DFT results

| formula | symmetry | system | measured | method | remark | result |
|---|---|---|---|---|---|---|
| NaLiSn4Cl10 | I422, no. 97 | - | - | DFT-r2SCAN | - | calculated energy band gap 3.14 eV |
| MgZnIn4O8 | Amm2, no. 38 | - | - | MACE-MPA-0+D3(BJ) (machine-learned potential) | - | volume per atom 11.8 Å³/atom |
| Ni3As2Te2 | C2/m | - | - | PET-OMat-S (machine-learned potential) | - | E_form -0.21 eV per atom |
| Zr3Pt2Si4 | C2/m, no. 12 | - | - | DFT-HSE06 | - | D(E) averaged from about 0.2 eV below to about 0.2 eV above EF 0.191 states/eV per atom |
| C7H7NO2Te4 | P21/c | - | - | HSE06+D3 | - | calculated minimum direct band gap 1.538 eV; directionally averaged hole effective mass (harmonic mean) 1.267 mₑ |
| Sn3Ge7Si2 | Cm | - | - | PET-OMAD-S (machine-learned potential) | - | E_form 0.07 eV per atom |
| BaSrRhH5 | Imm2, no. 44 | ε_[100] = -2.4%, uniaxial | - | vdW-DF-cx | - | calculated energy band gap 0.52 eV |
| PF3 | Ama2, no. 40 | P = 2 GPa | - | r2SCAN+D3(BJ) | doubtful | directionally averaged hole effective mass (harmonic mean) 5.735 mₑ |
| Cd3HgZnS5 | R3m, no. 160 | - | - | DFT (LDA) | - | electron effective mass 0.08 mₑ |
| Ba4O3 | R-3m, no. 166 | - | - | DFT-PBEsol | - | volume per atom 25.1 Å³/atom |
| TaNb2Se6H3 | Cm, no. 8 | Cm atomic arrangement with 33% mixed pairs | - | r2SCAN+D3(BJ) | - | E_form -0.87 eV per atom |
| CdAuF5 | P-1, no. 2 | biaxially strained by -0.75% in the (001) plane | - | DFT-HSE06 | - | calculated energy band gap 4.21 eV |
| AgCuO | P2_1/m, no. 11 | - | - | MACE-MPA-0 (machine-learned potential) | - | volume per atom 15.7 Å³/atom |
| W3Ta2MoAl2 | Pm, no. 6 | - | - | DFT-r2SCAN | - | D(E) averaged from about 0.2 eV below to about 0.2 eV above EF 0.493 states/eV per atom |
| TiCoSi | P-62m | -3% biaxial strain in the (10-10) plane | - | DFT-r2SCAN | - | D(E) averaged from about 0.2 eV below to about 0.2 eV above EF 0.706 states/eV per atom; energy relative to the unstrained structure 29.36 meV/atom; mean in-plane stress σ∥ (positive = tensile) -12.28 GPa |
| Ti7InN2 | Fm-3m, no. 225 | - | - | DFT-PBEsol | - | K0 172 GPa |
| H3PO4 | Cm, no. 8 | - | - | rev-vdW-DF2 | - | electron effective mass 0.51 mₑ |
| In2GaP3 | Immm, no. 71 | - | - | DFT-PBEsol | - | volume per atom 19.1 Å³/atom |
| Al3Cu7 | Cm, no. 8 | - | - | BEEF-vdW | - | calculated energy band gap 0.00 eV |
| RbMgCuTe2 | I-4m2, no. 119 | - | - | DFT-PBEsol | doubtful | directionally averaged hole effective mass (harmonic mean) 0.476 mₑ |
| Ga3Al3As2Sb4 | P3m1, no. 156 | -2.4% biaxial strain in (10-10), no Poisson relaxation | - | DFT-r2SCAN | - | energy relative to the unstrained structure 14.94 meV/atom; mean in-plane stress σ∥ (positive = tensile) -3.850 GPa |
| Kr | P6_3/mmc, no. 194 | P = 2 GPa | Kr (solid) at ambient pressure: band gap = 11.6 eV (direct) | HSEsol | - | calculated energy band gap 8.67 eV |
| HfWSiGe | P2_1/m, no. 11 | - | - | optB88-vdW | - | volume per atom 16.7 Å³/atom |
| Ag2NiGeSe4 | Pmn2_1, no. 31 | - | - | DFT-r2SCAN | - | D(E) averaged from about 0.4 eV below to about 0.4 eV above EF 0.673 states/eV per atom |